Compound & Space group & Case & Method & Result \\
\hline
CsCl-type CoFe & - & Au$_{Co}$ defect, on 1 of 16 sublattice sites & PBEsol+DMFT & largest persistent d-electron local moment in the paramagnet 2.346 μ_B; max. d-shell μ$_{inst}$ 2.637 μ_B \\
monoclinic TiAl$_5$ & C2/m & - & PBEsol+DMFT & largest persistent d-electron local moment in the paramagnet 0.322 μ_B; max. d-shell μ$_{inst}$ 1.702 μ_B; quasiparticle mass enhancement 1/Z 1.164 \\